Formula  Case  Theory  Remark  Activation barrier relative to the adsorbed reactant [eV]
reaction Ru(cymene)(chd)* → Ru(cymene)* + chd* on Ru(0001)  chd: 1,3-cyclohexadiene, cymene: p-cymene  RPBE//rev-vdW-DF2  the path may rise further; only an estimate, as no saddle converged; the reactant is unbound in this method, so this means little  0.75
reaction Mo(CH2CHCH2)Cp(CO)2* → Mo(CH2CHCH2)(CO)2* + (Cp)* on Mo(110) precovered with 1.7 (Cp) per nm²  supercell area of 1.75 nm²  optB88-vdW//rev-vdW-DF2  the same calculation in rev-vdW-DF2 missed its lab check on clean surfaces' barriers; an adsorbed state may be short-lived; a lower path may have been missed; only an estimate, as no saddle converged; DFT didn't follow the whole path  2.58